[r2SCAN+rVV10] wurtzite Al0.67Sc0.33N(0001) capacitor with short-circuited Mo(110) electrodes, 8 cation planes thick, ordered alloy with zigzag chains of the rarer cation, bcc Mo strained to fit the film, abrupt single-domain model, polarized from bottom to top, with one N vacancy in the layer of cation plane 3 from the bottom, one per 83 Å², neutral cell, planes counted from the interface that the polarization points away from (remark: not checked against measurements): average cation Bader charge in cation layer 1 = 2.18 e, average cation Bader charge in cation layer 2 = 2.22 e, average cation Bader charge in cation layer 3 = 2.07 e, average cation Bader charge in cation layer 4 = 2.22 e, average cation Bader charge in cation layer 5 = 2.22 e, average cation Bader charge in cation layer 6 = 2.22 e
[r2SCAN+rVV10] Ir(111)/Pca2_1-Hf0.5Zr0.5O2(111)/Ir(111) junction in short circuit, 6 cation planes thick, ordered alloy, fcc Ir strained to fit the film, abrupt single-domain model, polarization counted from cubic fluorite, polarized from bottom to top, with one O vacancy just above cation plane 1 from the bottom (by its place in the cubic fluorite), on a site that is fourfold in the bulk, one per 45 Å², neutral cell, planes counted from the interface that the polarization points away from (remark: not checked against measurements): average cation Bader charge in cation layer 1 = 2.52 e, average cation Bader charge in cation layer 2 = 2.66 e, average cation Bader charge in cation layer 3 = 2.67 e, average cation Bader charge in cation layer 4 = 2.67 e, average cation Bader charge in cation layer 5 = 2.67 e, average cation Bader charge in cation layer 6 = 2.55 e
[r2SCAN+rVV10] wurtzite Al0.67Sc0.33N(0001) capacitor with short-circuited Ir(111) electrodes, 8 cation planes thick, ordered alloy with zigzag chains of the rarer cation, fcc Ir strained to fit the film, abrupt single-domain model, polarized from bottom to top, with one N moved from the film's outermost layer into the electrode at the bottom interface, one per 55 Å², neutral cell, planes counted from the interface that the polarization points away from (remark: not checked against measurements): average cation Bader charge in cation layer 1 = 2.18 e, average cation Bader charge in cation layer 2 = 2.23 e, average cation Bader charge in cation layer 3 = 2.23 e, average cation Bader charge in cation layer 4 = 2.22 e, average cation Bader charge in cation layer 5 = 2.23 e, average cation Bader charge in cation layer 6 = 2.23 e
[r2SCAN+rVV10] short-circuited TiN(111)/Al0.67Sc0.33N(0001)/TiN(111) capacitor with a wurtzite film and Ti-terminated electrodes, 8 cation planes thick, ordered alloy with zigzag chains of the rarer cation, rock-salt TiN strained to fit the film, single domain, with In in place of all the outermost cations at its top interface, polarized away from the top interface, planes counted from the interface that the polarization points away from (remark: not checked against measurements; the electrode is strained by up to 5.6%; an interface reacted): average cation Bader charge in cation layer 1 = 0.56 e, average cation Bader charge in cation layer 2 = 2.22 e, average cation Bader charge in cation layer 3 = 2.23 e, average cation Bader charge in cation layer 4 = 2.23 e, average cation Bader charge in cation layer 5 = 2.23 e, average cation Bader charge in cation layer 6 = 2.23 e